Calculated properties

[PBEsol] Bi₅Y₃O₄ [C2]: N(E) within ~0.4 eV of EF = 0.391 states/eV per atom